Computed values

1. Rb3PS4 [No. 62], at 300 K: r2SCAN+rVV10 κ_L along a in a single 100 nm grain 0.34 W m⁻¹ K⁻¹, lattice contribution to the thermal conductivity along b within one grain of size 100 nm 0.46 W m⁻¹ K⁻¹, intragrain lattice thermal conductivity along c for a grain size of 100 nm 0.31 W m⁻¹ K⁻¹
2. orthorhombic perovskite NdTiO3, at 300 K: r2SCAN+U κ_L along a in a single 100 nm grain 3.7 W m⁻¹ K⁻¹, lattice contribution to the thermal conductivity along b within one grain of size 100 nm 4.3 W m⁻¹ K⁻¹, intragrain lattice thermal conductivity along c for a grain size of 100 nm 4.0 W m⁻¹ K⁻¹
3. AlSiS [No. 166], at 300 K: r2SCAN+rVV10 κ_L along a in a single 100 nm grain 22 W m⁻¹ K⁻¹, lattice contribution to the thermal conductivity along b within one grain of size 100 nm 22 W m⁻¹ K⁻¹, intragrain lattice thermal conductivity along c for a grain size of 100 nm 1.3 W m⁻¹ K⁻¹
4. SrCaZnAsP [Cmc21], at 300 K: DFT (r2SCAN) κ_L along a in a single 100 nm grain 2.6 W m⁻¹ K⁻¹, lattice contribution to the thermal conductivity along b within one grain of size 100 nm 1.3 W m⁻¹ K⁻¹, intragrain lattice thermal conductivity along c for a grain size of 100 nm 1.7 W m⁻¹ K⁻¹